Crystal & Theory & Remark & Highest-to-lowest directional ratio of lattice thermal conductivity κ$_{l}$ at 300 K obtained by solving the BTE with r2SCAN force constants & Lowest principal lattice thermal conductivity at 300 K from the phonon Boltzmann equation with r2SCAN force constants [W/m·K] & κ$_{l}$,avg (300 K, phonon BTE, r2SCAN) [W/m·K] & r²SCAN κ$_{l}$,avg at T = 300 K and grain size d = 20 nm [W/m·K] & observed \\
\hline
famatinite-type Cu$_{3}$AsSe$_{4}$ & Boltzmann equation in r²SCAN & without scattering by electrons & 1.23 & 3.64 & 4.21 & 1.4 & thermal conductivity = 1.9 W/(m K) (300 K) \\